Calculated properties

Q: What does r2SCAN give for an O atom (bonded to 3 In and 1 Zn; 3.59 Å from the defect) at an O vacancy holding one H (charge -1; as H on metal; the missing O was bonded to 1 In and 2 Zn; nearest metals Zn at 1.7 Å, Zn at 1.9 Å, In at 2.1 Å, Zn at 3.3 Å and Zn at 3.5 Å) in amorphous ternary oxide containing indium and zinc in a mole ratio of 1 to 1 (remark: not checked against measurements; a learned potential made the glass; it may ionize in a larger cell; metals trap two of the electrons, and in HSE06 such forms are almost never as stable as charge +1; without the cell's charged background, about 0.2 eV higher per unit of positive charge; with the core hole its sign may differ)?
A: The initial-state contribution to the O 1s binding energy shift from the average over O atoms in the defect-free film is -0.13 eV and the ΔEB(O 1s, initial state) with respect to the same site in the defect-free cell is 0.03 eV.

Task: estimate the r2SCAN result for an O atom (bonded to 1 In and 2 Ga; 2.68 Å from the defect) at an O vacancy (charge 0; the missing O was bonded to 1 In and 2 Ga; nearest metals Ga at 1.5 Å, In at 2.1 Å, Ga at 2.1 Å, In at 3.0 Å and In at 3.5 Å) in amorphous ternary oxide containing indium and gallium in a mole ratio of 2 to 1 (remark: not checked against measurements; a learned potential made the glass; with the core hole its sign may differ).
Answer: initial-state contribution to the O 1s binding energy shift from the average over O atoms in the defect-free film -0.56 eV and ΔEB(O 1s, initial state) with respect to the same site in the defect-free cell 0.16 eV

Task: estimate the r2SCAN result for an O atom (bonded to 1 In and 2 Ga; 2.78 Å from the defect) at interstitial H (charge -1; as H on metal; nearest metals Ga at 1.7 Å, Zn at 1.9 Å, Zn at 2.6 Å, Ga at 3.1 Å and Ga at 3.3 Å) in amorphous In-Ga-Zn oxide (In:Ga:Zn = 1:4:1) (remark: not checked against measurements; a learned potential made the glass; usually not the lowest form at this charge; without the cell's charged background, about 0.2 eV higher per unit of positive charge; with the core hole its sign may differ).
Answer: initial-state contribution to the O 1s binding energy shift from the average over O atoms in the defect-free film 0.49 eV and ΔEB(O 1s, initial state) with respect to the same site in the defect-free cell -0.11 eV

Task: estimate the r2SCAN result for an O atom (bonded to 1 In and 2 Zn; 3.14 Å from the defect) at an O vacancy (charge +2; the missing O was bonded to 1 Ga and 3 Zn; nearest metals Zn at 2.2 Å, Ga at 2.2 Å, Zn at 2.2 Å, Zn at 2.6 Å and Ga at 3.2 Å) in amorphous oxide with a metal composition of In:Ga:Zn = 2:1:3 (remark: not checked against measurements; a learned potential made the glass; includes a lasting rearrangement of the glass; without the cell's charged background, about 0.2 eV higher per unit of positive charge; with the core hole its sign may differ).
Answer: initial-state contribution to the O 1s binding energy shift from the average over O atoms in the defect-free film -0.19 eV and ΔEB(O 1s, initial state) with respect to the same site in the defect-free cell 0.14 eV

Task: estimate the r2SCAN result for an O atom (neighbours Ga at 1.87 Å (which has 4 O), Ga at 1.88 Å (4 O), Zn at 2.06 Å (4 O), In at 2.35 Å (6 O); 3.94 Å from the defect) at an O vacancy holding one H (charge +1; as H on metal; the missing O was bonded to 1 In and 2 Ga; nearest metals Ga at 1.7 Å, Ga at 2.2 Å, In at 2.3 Å, In at 3.0 Å and Zn at 3.4 Å) in amorphous oxide with a metal composition of In:Ga:Zn = 2:1:1 (remark: not checked against measurements; a learned potential made the glass; without the cell's charged background, about 0.2 eV higher per unit of positive charge; with the core hole its sign may differ).
Answer: initial-state contribution to the O 1s binding energy shift from the average over O atoms in the defect-free film 0.43 eV and ΔEB(O 1s, initial state) with respect to the same site in the defect-free cell 0.38 eV

Q: What does r2SCAN give for an O atom (bonded to 1 In and 2 Zn; 3.09 Å from the defect) at an O vacancy holding one H (charge -1; as H on metal; the missing O was bonded to 1 In and 3 Zn; nearest metals Zn at 1.5 Å, Zn at 1.9 Å, In at 2.2 Å, Zn at 2.7 Å and Zn at 2.9 Å) in amorphous ternary oxide containing indium and zinc in a mole ratio of 1 to 3 (remark: not checked against measurements; a learned potential made the glass; it may ionize in a larger cell; metals trap two of the electrons, and in HSE06 such forms are almost never as stable as charge +1; without the cell's charged background, about 0.2 eV higher per unit of positive charge; with the core hole its sign may differ)?
A: The initial-state contribution to the O 1s binding energy shift from the average over O atoms in the defect-free film is -0.35 eV and the ΔEB(O 1s, initial state) with respect to the same site in the defect-free cell is -0.04 eV.

Q: What does r2SCAN give for an O atom (bonded to 2 In and 2 Zn; 2.88 Å from the defect) at an O vacancy holding one H (charge +1; as H on metal; the missing O was bonded to 1 Ga and 3 Zn; nearest metals Zn at 1.8 Å, Zn at 1.8 Å, Zn at 2.2 Å, Ga at 2.7 Å and Zn at 3.3 Å) in amorphous In-Ga-Zn oxide (In:Ga:Zn = 1:1:2) (remark: not checked against measurements; a learned potential made the glass; without the cell's charged background, about 0.2 eV higher per unit of positive charge; with the core hole its sign may differ)?
A: The initial-state contribution to the O 1s binding energy shift from the average over O atoms in the defect-free film is 0.09 eV and the ΔEB(O 1s, initial state) with respect to the same site in the defect-free cell is 0.01 eV.

Task: estimate the r2SCAN result for an O atom (bonded to 3 Ga and 1 Zn; 3.43 Å from the defect) at an O vacancy holding two H (charge +2; as one H on metal and a hydroxyl; the missing O was bonded to 2 Ga and 1 Zn; nearest metals Ga at 1.8 Å, Ga at 1.9 Å, Zn at 3.2 Å, Ga at 3.4 Å and Ga at 3.5 Å) in amorphous ternary oxide containing gallium and zinc in a mole ratio of 2 to 1 (remark: not checked against measurements; a learned potential made the glass; without the cell's charged background, about 0.2 eV higher per unit of positive charge; with the core hole its sign may differ).
Answer: initial-state contribution to the O 1s binding energy shift from the average over O atoms in the defect-free film 0.87 eV and ΔEB(O 1s, initial state) with respect to the same site in the defect-free cell 0.16 eV

Task: estimate the r2SCAN result for an O atom (bonded to 3 Ga; 3.57 Å from the defect) at interstitial H (charge -1; as H on metal; nearest metals Ga at 1.6 Å, Ga at 2.3 Å, Ga at 2.4 Å, Ga at 2.8 Å and Ga at 3.0 Å) in amorphous In-Ga oxide (In:Ga = 1:5) (remark: not checked against measurements; a learned potential made the glass; usually not the lowest form at this charge; without the cell's charged background, about 0.2 eV higher per unit of positive charge; with the core hole its sign may differ).
Answer: initial-state contribution to the O 1s binding energy shift from the average over O atoms in the defect-free film 0.38 eV and ΔEB(O 1s, initial state) with respect to the same site in the defect-free cell -0.07 eV

Q: What does r2SCAN give for an O atom (bonded to 2 Ga and 1 Zn; 2.84 Å from the defect) at an O vacancy holding two H (charge 0; as two H on metals; the missing O was bonded to 1 Ga and 3 Zn; nearest metals Ga at 1.8 Å, Zn at 2.1 Å, Zn at 2.2 Å, Zn at 3.1 Å and Zn at 3.2 Å) in amorphous ternary oxide containing gallium and zinc in a mole ratio of 1 to 2 (remark: not checked against measurements; a learned potential made the glass; includes a lasting rearrangement of the glass; with the core hole its sign may differ)?
A: The initial-state contribution to the O 1s binding energy shift from the average over O atoms in the defect-free film is 0.64 eV and the ΔEB(O 1s, initial state) with respect to the same site in the defect-free cell is 0.38 eV.

Task: estimate the r2SCAN result for an O atom (bonded to 3 In; 3.25 Å from the defect) at an O vacancy holding two H (charge 0; as two H on metals; the missing O was bonded to 3 In and 1 Ga; nearest metals In at 2.1 Å, Ga at 2.2 Å, In at 2.4 Å, In at 2.4 Å and Ga at 3.7 Å) in amorphous In-Ga-Zn oxide (In:Ga:Zn = 3:2:1) (remark: not checked against measurements; a learned potential made the glass; with the core hole its sign may differ).
Answer: initial-state contribution to the O 1s binding energy shift from the average over O atoms in the defect-free film -1.19 eV and ΔEB(O 1s, initial state) with respect to the same site in the defect-free cell -0.03 eV

Q: What does r2SCAN give for an O atom (bonded to 2 In and 1 Ga; 3.35 Å from the defect) at an O vacancy (charge +2; the missing O was bonded to 2 In and 1 Ga; nearest metals In at 2.3 Å, Ga at 2.3 Å, In at 2.4 Å, Ga at 3.2 Å and In at 3.4 Å) in amorphous ternary oxide containing indium and gallium in a mole ratio of 3 to 1 (remark: not checked against measurements; a learned potential made the glass; includes a lasting rearrangement of the glass; without the cell's charged background, about 0.2 eV higher per unit of positive charge; with the core hole its sign may differ)?
A: The initial-state contribution to the O 1s binding energy shift from the average over O atoms in the defect-free film is 0.02 eV and the ΔEB(O 1s, initial state) with respect to the same site in the defect-free cell is 0.23 eV.

Task: estimate the r2SCAN result for an O atom (bonded to 4 In; 3.59 Å from the defect) at interstitial H (charge +1; as a hydroxyl; nearest metals In at 2.5 Å, In at 2.6 Å, In at 2.6 Å, In at 2.7 Å and In at 3.2 Å) in amorphous In-Ga-Zn oxide (In:Ga:Zn = 10:1:1) (remark: not checked against measurements; a learned potential made the glass; without the cell's charged background, about 0.2 eV higher per unit of positive charge; with the core hole its sign may differ).
Answer: initial-state contribution to the O 1s binding energy shift from the average over O atoms in the defect-free film 0.47 eV and ΔEB(O 1s, initial state) with respect to the same site in the defect-free cell 0.03 eV

Task: estimate the r2SCAN result for an O atom (bonded to 4 Zn; 3.51 Å from the defect) at an O vacancy (charge +2; the missing O was bonded to 4 Zn; nearest metals Zn at 2.1 Å, Zn at 2.4 Å, Zn at 2.5 Å, Zn at 2.5 Å and Zn at 3.0 Å) in amorphous ternary oxide containing gallium and zinc in a mole ratio of 1 to 5 (remark: not checked against measurements; a learned potential made the glass; without the cell's charged background, about 0.2 eV higher per unit of positive charge; with the core hole its sign may differ).
Answer: initial-state contribution to the O 1s binding energy shift from the average over O atoms in the defect-free film 0.81 eV and ΔEB(O 1s, initial state) with respect to the same site in the defect-free cell 0.27 eV

Task: estimate the r2SCAN result for an O atom (bonded to 1 Ga and 2 Zn; 3.15 Å from the defect) at an O vacancy holding one H (charge +1; as H on metal; the missing O was bonded to 2 In and 2 Zn; nearest metals Zn at 1.9 Å, Zn at 1.9 Å, In at 2.1 Å, In at 2.5 Å and Zn at 3.7 Å) in amorphous oxide with a metal composition of In:Ga:Zn = 3:1:1 (remark: not checked against measurements; a learned potential made the glass; without the cell's charged background, about 0.2 eV higher per unit of positive charge; with the core hole its sign may differ).
Answer: initial-state contribution to the O 1s binding energy shift from the average over O atoms in the defect-free film -0.20 eV and ΔEB(O 1s, initial state) with respect to the same site in the defect-free cell 0.17 eV

Task: estimate the r2SCAN result for an O atom (bonded to 3 Ga; 3.91 Å from the defect) at interstitial H (charge -1; as a hydroxyl; nearest metals Ga at 2.3 Å, Ga at 2.4 Å, Ga at 2.6 Å, Ga at 2.7 Å and Zn at 3.1 Å) in amorphous ternary oxide containing gallium and zinc in a mole ratio of 5 to 1 (remark: not checked against measurements; a learned potential made the glass; metals trap two of the electrons; without the cell's charged background, about 0.2 eV higher per unit of positive charge; with the core hole its sign may differ).
Answer: initial-state contribution to the O 1s binding energy shift from the average over O atoms in the defect-free film -0.42 eV and ΔEB(O 1s, initial state) with respect to the same site in the defect-free cell -0.21 eV

Q: What does r2SCAN give for an O atom (bonded to 1 In, 1 Ga and 1 Zn; to 2 In, 1 Ga and 1 Zn without the defect; 3.42 Å from the defect) at interstitial H (charge -1; as H on metal; nearest metals Zn at 1.6 Å, Zn at 1.8 Å, Zn at 3.0 Å, Zn at 3.6 Å and Ga at 3.7 Å) in amorphous oxide with a metal composition of In:Ga:Zn = 3:1:2 (remark: not checked against measurements; a learned potential made the glass; usually not the lowest form at this charge; includes a lasting rearrangement of the glass; without the cell's charged background, about 0.2 eV higher per unit of positive charge; with the core hole its sign may differ)?
A: The initial-state contribution to the O 1s binding energy shift from the average over O atoms in the defect-free film is -0.25 eV and the ΔEB(O 1s, initial state) with respect to the same site in the defect-free cell is -0.35 eV.

Task: estimate the r2SCAN result for an O atom (bonded to 2 In and 2 Zn; 2.75 Å from the defect) at an O vacancy (charge 0; the missing O was bonded to 1 In and 2 Zn; nearest metals Zn at 1.6 Å, Zn at 1.7 Å, In at 1.8 Å, Zn at 2.8 Å and In at 3.0 Å) in amorphous oxide with a metal composition of In:Ga:Zn = 1:1:4 (remark: not checked against measurements; a learned potential made the glass; with the core hole its sign may differ).
Answer: initial-state contribution to the O 1s binding energy shift from the average over O atoms in the defect-free film 0.08 eV and ΔEB(O 1s, initial state) with respect to the same site in the defect-free cell -0.01 eV

Task: estimate the r2SCAN result for an O atom (bonded to 1 In and 3 Zn; 3.11 Å from the defect) at an O vacancy holding one H (charge -1; as H on metal; the missing O was bonded to 2 In and 2 Zn; nearest metals In at 2.0 Å, Zn at 2.0 Å, In at 2.1 Å, Zn at 2.3 Å and Ga at 3.4 Å) in amorphous oxide with a metal composition of In:Ga:Zn = 2:1:2 (remark: not checked against measurements; a learned potential made the glass; it may ionize in a larger cell; metals trap two of the electrons, and in HSE06 such forms are almost never as stable as charge +1; without the cell's charged background, about 0.2 eV higher per unit of positive charge; with the core hole its sign may differ).
Answer: initial-state contribution to the O 1s binding energy shift from the average over O atoms in the defect-free film 0.19 eV and ΔEB(O 1s, initial state) with respect to the same site in the defect-free cell -0.24 eV

Task: estimate the r2SCAN result for an O atom (bonded to 4 In; 3.71 Å from the defect) at an O vacancy with one H 3.2 Å away (charge -1; as H on metal; the missing O was bonded to 1 In, 1 Ga and 1 Zn; the metals nearest to the vacant site are In at 1.7 Å, In at 2.0 Å, In at 2.3 Å, Zn at 2.3 Å and Zn at 3.7 Å) in amorphous oxide with a metal composition of In:Ga:Zn = 5:1:6 (remark: not checked against measurements; a learned potential made the glass; the structure isn't a minimum in HSE06; metals trap two of the electrons, and in HSE06 such forms are almost never as stable as charge +1; without the cell's charged background, about 0.2 eV higher per unit of positive charge; with the core hole its sign may differ).
Answer: initial-state contribution to the O 1s binding energy shift from the average over O atoms in the defect-free film 0.47 eV and ΔEB(O 1s, initial state) with respect to the same site in the defect-free cell -0.17 eV

Q: What does r2SCAN give for an O atom (neighbours Zn at 1.94 Å (which has 4 O), In at 2.05 Å (5 O), In at 2.20 Å (6 O), In at 2.27 Å (6 O)) in amorphous ternary oxide containing indium and zinc in a mole ratio of 5 to 1 (defect-free, quenched sample 7) (remark: not checked against measurements; a learned potential made the glass)?
A: The initial-state contribution to the O 1s binding energy shift from the average over O atoms in the defect-free film is -0.06 eV.

Task: estimate the r2SCAN result for an O atom (bonded to 2 In and 1 Ga; 2.39 Å from the defect) at interstitial H (charge -1; as H on metal; nearest metals Ga at 1.8 Å, In at 2.0 Å, In at 2.7 Å, Ga at 3.2 Å and In at 3.4 Å) in amorphous ternary oxide containing indium and gallium in a mole ratio of 1 to 2 (remark: not checked against measurements; a learned potential made the glass; usually not the lowest form at this charge; without the cell's charged background, about 0.2 eV higher per unit of positive charge; with the core hole its sign may differ).
Answer: initial-state contribution to the O 1s binding energy shift from the average over O atoms in the defect-free film -0.02 eV and ΔEB(O 1s, initial state) with respect to the same site in the defect-free cell -0.37 eV

Task: estimate the r2SCAN result for an O atom (bonded to 3 Ga; 1.60 Å from the defect) at an O vacancy holding two H (charge +2; as one H on metal and a hydroxyl; the missing O was bonded to 3 Ga; nearest metals Ga at 1.7 Å, Ga at 2.1 Å, Ga at 2.9 Å, Ga at 3.3 Å and Ga at 3.4 Å) in amorphous Ga2O3 (remark: not checked against measurements; a learned potential made the glass; without the cell's charged background, about 0.2 eV higher per unit of positive charge; with the core hole its sign may differ).
Answer: initial-state contribution to the O 1s binding energy shift from the average over O atoms in the defect-free film -0.35 eV and ΔEB(O 1s, initial state) with respect to the same site in the defect-free cell 0.23 eV

Task: estimate the r2SCAN result for an O atom (bonded to 2 In and 1 Zn; 3.96 Å from the defect) at an O vacancy holding one H (charge -1; as H on metal; the missing O was bonded to 2 In, 1 Ga and 1 Zn; nearest metals In at 1.7 Å, Ga at 2.0 Å, In at 2.4 Å, Zn at 2.7 Å and Zn at 3.4 Å) in reduced-density amorphous InGaZnO4 (ρ = 4.75 g cm⁻³) (remark: not checked against measurements; a learned potential made the glass; it may ionize in a larger cell; metals trap two of the electrons, and in HSE06 such forms are almost never as stable as charge +1; without the cell's charged background, about 0.2 eV higher per unit of positive charge; with the core hole its sign may differ).
Answer: initial-state contribution to the O 1s binding energy shift from the average over O atoms in the defect-free film 0.16 eV and ΔEB(O 1s, initial state) with respect to the same site in the defect-free cell 0.20 eV

Task: estimate the r2SCAN result for an O atom (neighbours Zn at 1.92 Å (which has 4 O), Zn at 1.95 Å (3 O), Zn at 2.04 Å (4 O), Zn at 2.08 Å (4 O); 3.32 Å from the defect) at an O vacancy (charge 0; the missing O was bonded to 1 In and 3 Zn; nearest metals Zn at 1.7 Å, In at 1.8 Å, Zn at 2.1 Å, Zn at 2.2 Å and Zn at 3.2 Å) in amorphous ternary oxide containing indium and zinc in a mole ratio of 1 to 5 (remark: not checked against measurements; a learned potential made the glass; includes a lasting rearrangement of the glass; with the core hole its sign may differ).
Answer: initial-state contribution to the O 1s binding energy shift from the average over O atoms in the defect-free film 0.63 eV and ΔEB(O 1s, initial state) with respect to the same site in the defect-free cell 0.42 eV

Task: estimate the r2SCAN result for an O atom (bonded to 1 In, 1 Ga and 1 Zn; 2.77 Å from the defect) at an O vacancy holding two H (charge 0; as two H on metals; the missing O was bonded to 1 In and 2 Ga; nearest metals Ga at 2.0 Å, In at 2.1 Å, Ga at 2.5 Å, In at 3.0 Å and Ga at 3.4 Å) in amorphous oxide with a metal composition of In:Ga:Zn = 2:3:1 (remark: not checked against measurements; a learned potential made the glass; with the core hole its sign may differ).
Answer: initial-state contribution to the O 1s binding energy shift from the average over O atoms in the defect-free film -0.48 eV and ΔEB(O 1s, initial state) with respect to the same site in the defect-free cell -0.23 eV

Task: estimate the r2SCAN result for an O atom (bonded to 2 Ga and 1 Zn; 3.05 Å from the defect) at an O vacancy (charge 0; the missing O was bonded to 1 Ga and 3 Zn; nearest metals Ga at 1.4 Å, Zn at 1.7 Å, Zn at 1.8 Å, Zn at 2.5 Å and Zn at 3.5 Å) in amorphous oxide with a metal composition of In:Ga:Zn = 1:3:6 (remark: not checked against measurements; a learned potential made the glass; with the core hole its sign may differ).
Answer: initial-state contribution to the O 1s binding energy shift from the average over O atoms in the defect-free film -0.40 eV and ΔEB(O 1s, initial state) with respect to the same site in the defect-free cell -0.25 eV

Q: What does r2SCAN give for an O atom (bonded to 2 In and 2 Zn; 3.73 Å from the defect) at an O vacancy (charge +2; the missing O was bonded to 1 In and 3 Zn; nearest metals Zn at 2.3 Å, In at 2.4 Å, Zn at 2.8 Å, Zn at 2.9 Å and Zn at 3.0 Å) in amorphous ternary oxide containing indium and zinc in a mole ratio of 1 to 2 (remark: not checked against measurements; a learned potential made the glass; without the cell's charged background, about 0.2 eV higher per unit of positive charge; with the core hole its sign may differ)?
A: The initial-state contribution to the O 1s binding energy shift from the average over O atoms in the defect-free film is -0.08 eV and the ΔEB(O 1s, initial state) with respect to the same site in the defect-free cell is 0.13 eV.

Task: estimate the r2SCAN result for an O atom (neighbours Ga at 1.91 Å (which has 4 O), Ga at 1.95 Å (4 O), Ga at 2.05 Å (5 O), Ga at 2.23 Å (5 O); 2.84 Å from the defect) at an O vacancy with one H 2.1 Å away (charge -1; as H on metal; the missing O was bonded to 3 Ga; the metals nearest to the vacant site are Ga at 1.7 Å, In at 1.7 Å, Ga at 2.7 Å, Ga at 3.3 Å and Ga at 3.4 Å) in amorphous In-Ga oxide (In:Ga = 1:1) (remark: not checked against measurements; a learned potential made the glass; metals trap two of the electrons, and in HSE06 such forms are almost never as stable as charge +1; includes a lasting rearrangement of the glass; without the cell's charged background, about 0.2 eV higher per unit of positive charge; with the core hole its sign may differ).
Answer: initial-state contribution to the O 1s binding energy shift from the average over O atoms in the defect-free film 1.25 eV and ΔEB(O 1s, initial state) with respect to the same site in the defect-free cell 0.91 eV

Q: What does r2SCAN give for an O atom (bonded to 1 In and 2 Zn; 3.65 Å from the defect) at an O vacancy with one H 3.8 Å away (charge -1; as H on metal; the missing O was bonded to 3 In and 1 Zn; the metals nearest to the vacant site are Zn at 1.8 Å, In at 1.8 Å, In at 2.2 Å, Zn at 2.9 Å and In at 3.2 Å) in amorphous ternary oxide containing indium and zinc in a mole ratio of 2 to 1 (remark: not checked against measurements; a learned potential made the glass; it may ionize in a larger cell; metals trap two of the electrons, and in HSE06 such forms are almost never as stable as charge +1; without the cell's charged background, about 0.2 eV higher per unit of positive charge; with the core hole its sign may differ)?
A: The initial-state contribution to the O 1s binding energy shift from the average over O atoms in the defect-free film is -0.86 eV and the ΔEB(O 1s, initial state) with respect to the same site in the defect-free cell is -0.29 eV.

Task: estimate the r2SCAN result for an O atom (bonded to 3 Ga and 1 Zn; 3.44 Å from the defect) at an O vacancy (charge 0; the missing O was bonded to 1 Ga and 3 Zn; nearest metals Zn at 1.5 Å, Zn at 1.6 Å, Zn at 1.9 Å, Ga at 1.9 Å and Zn at 3.7 Å) in amorphous ternary oxide containing gallium and zinc in a mole ratio of 1 to 1 (remark: not checked against measurements; a learned potential made the glass; with the core hole its sign may differ).
Answer: initial-state contribution to the O 1s binding energy shift from the average over O atoms in the defect-free film -0.11 eV and ΔEB(O 1s, initial state) with respect to the same site in the defect-free cell 0.04 eV

Q: What does r2SCAN give for an O atom (bonded to 1 In, 1 Ga and 1 Zn; to 1 In, 1 Ga and 2 Zn without the defect; 3.19 Å from the defect) at an O vacancy (charge +2; the missing O was bonded to 2 In and 1 Ga; nearest metals Ga at 2.2 Å, In at 2.3 Å, In at 2.4 Å, Zn at 3.0 Å and In at 3.0 Å) in amorphous In-Ga-Zn oxide (In:Ga:Zn = 4:1:1) (remark: not checked against measurements; a learned potential made the glass; includes a lasting rearrangement of the glass; without the cell's charged background, about 0.2 eV higher per unit of positive charge; with the core hole its sign may differ)?
A: The initial-state contribution to the O 1s binding energy shift from the average over O atoms in the defect-free film is 0.00 eV and the ΔEB(O 1s, initial state) with respect to the same site in the defect-free cell is -0.69 eV.